Within r2SCAN+U, the neutral V_O defect in Ni3ZnB4O10 (space group P1, No. 1) is found to have a change in net spin moment caused by a single vacancy of 0.00 μ_B.
Within r²SCAN, a (101)-oriented CoBa3O5 surface (space group I4/mcm, No. 140) (on: cation) (remark: with the H2O split) is found to have a ΔE_ads(H2O) at a metal/metalloid cation site of -2.79 eV.
clinopyroxene-type VLiO3 was studied in derived from HSE06, and from the study of self-trapping (r2SCAN+rVV10, with the carrier's self-interaction removed), with any spin-orbit correction, where its theoretical energy gap, corrected for any spin-orbit coupling, minus the depth of the self-trapped hole (STH) state measured from the VBM equals 2.40 eV.
Within RPA, on RPBE's structures, a (0001)-oriented RuTc surface (space group P-6m2, No. 187) is found to have an E_ads^RPA(CO) of -1.37 eV.
Within r2SCAN+rVV10, Te2O3F2 (space group P-1) is found to have a hole polaron level above the VBM of 1.75 eV and a self-trapping energy for holes of 0.60 eV.
Ti2C (space group Fd-3m) was studied in r²SCAN, where its ΔH_f equals -0.7 eV/atom.
Within r2SCAN+rVV10, CeBaI6 (space group P-31c, No. 163) is found to have a magnetization M of 0.0 Bohr magnetons per atom.
Within r²SCAN, a (221)-oriented MoLu2O6 surface (space group C2/c, No. 15) is found to have a specific surface energy of 0.9 J/m2.
Within r²SCAN, CdNiLa (space group P-62m, No. 189) is found to have an atomic volume of 22 Å^3/atom.
ZnMg2S3 (space group Cmc21, No. 36) was studied in evGW0, where its theoretical bandgap equals 5.2 eV.
TiTa6W5 (space group Immm) was studied in r2SCAN+rVV10, where its ΔH_f equals -0.1 eV/atom.
Within the study of adsorption in BEEF-vdW (on RPBE's structures), a (114)-oriented Ni2SrSb2 surface (space group I4/mmm, No. 139) is found to have a BEEF-vdW error estimate for E_ads(H) of 0.13 eV, a BEEF-vdW error estimate for E_ads(S) of 0.21 eV and a BEEF-vdW ensemble standard deviation of E_ads(H) − E_ads(S) of 0.24 eV.
Within DFT-LDA, TaHf15C8N8 (space group P1, No. 1) is found to have a magnetization M of 0.0 Bohr magnetons per atom.
Ga3Fe2Mn4 (space group I4/mmm, No. 139) was studied in r²SCAN, where its atomic volume equals 14 Å^3/atom.
Within HSE, Pd2AgSe3 (space group P-3m1, No. 164) is found to have a theoretical direct gap E_g^dir of 0.39 eV and a bandgap calculated with spin–orbit coupling (SOC) of 0.16 eV.
Within r²SCAN, ThRhGa (space group P-62m) is found to have a calculated density of 11.02 g cm⁻³, an energy relative to the most stable decomposition products of -56 meV/atom, a cohesive energy of 5.69 eV/atom and an electronic DOS g(E_F) of 0.59 per eV per atom.
Within r2SCAN+rVV10, SnHgAg2Se3S (space group Cm, No. 8) is found to have an E_form of the lowest-energy stoichiometric antisite pair of 0.11 eV.
Mo2NbB4 (space group Immm, No. 71) was studied in r²SCAN, where its shear modulus μ equals 215 GPa and its modulus of elasticity equals 526 GPa.
Within the study of a defect (r2SCAN, against HSE06's band edges), the H_i defect in TaSnO3 (space group C2, No. 5) is found to have a ΔE_f of the defect at midgap under optimal growth conditions for its formation of 0.01 eV.
Within the study of doping limits (r2SCAN+rVV10, against HSE06's band edges), In3AsP2 (space group Cc, No. 9) is found to have a CBM energy minus n-type Fermi-level pinning energy of -0.93 eV, a p-type doping limit above the VBM of -0.56 eV and a min(n-type doping limit below CBM, p-type doping limit above VBM) of -0.93 eV.
Within r2SCAN+rVV10, Cu2GaAlTe4 (space group I-4) is found to have a bulk modulus K of 58 GPa.
The (131) surface of Mn3CoRu2As3 (space group Amm2) was studied in r²SCAN, where its specific surface energy equals 1.1 J/m2.
Within r²SCAN, O in dilute solid solution in TaTi7N8 (space group Fm-3m, No. 225) is found to have an E_sol(O_N) of -4.04 eV, a solution energy of O on the N site at saturation of 0.20 eV and a change in supercell volume on replacing one nitrogen atom with oxygen of 1.0 Å^3.
Tl6Te3S (space group C2/m, No. 12) was studied in HSE, where its theoretical bandgap equals 0.1 eV.